Compound  Space group  System  Functional  Remark  Result
Ba3Ru2ZnO9  P-3m1  Rh substituting for Ru, 1 in 4  SOGGA  -  electronic density of states near the Fermi level (within about 0.4 eV) 0.601 states/eV per atom
TaNb2MoC2  P3m1  Si_C center (next to 6 Nb), 1 in 8  GGA-PBEsol  -  ΔE_sub 3.56 eV
YScO3  R-3  Va_Sc^0 center, 40-atom cell, from the pure elements  GGA-PBEsol  -  formation energy E_f 13.78 eV
W5RuIr4  P4/mmm  -  optB88-vdW  doubtful: it includes the strain energy of another functional's geometry  formation energy per atom -0.22 eV/atom
Ag5Cu4  Fmm2  (010) slab, 5.9 Å film  EAM (force field)  -  γ_surf 0.97 J/m2
K6CuSi2O8  P-1  S substituting for O (site 3 of 4), 12.5% S  HSE  -  unit-cell parameter a 6.328 Å; unit-cell parameter b 6.610 Å; c-axis lattice parameter 8.029 Å; average nearest-neighbor distance at the doped site 2.179 Å; per-atom volume change ΔV/V0 8.600 %
CoPdNi4  Cmmm  -  GGA-PBEsol  -  atomic volume 11.2 Å3/atom
BaLaSr2Zn  Cmcm  -  GGA-PBEsol  -  electronic density of states near the Fermi level (within about 0.4 eV) 1.250 states/eV per atom; ΔE_mix vs. I4/mmm Ba2Sr2Zn and I4/mmm La2Sr2Zn 38.28 meV/atom